First-principles data

MPB, on r²SCAN with the gap of HSE06 run on SnTa₂O₆ (space group #75) finished: smallest distance between the centers of two waveguides for 532 nm light = 741 nm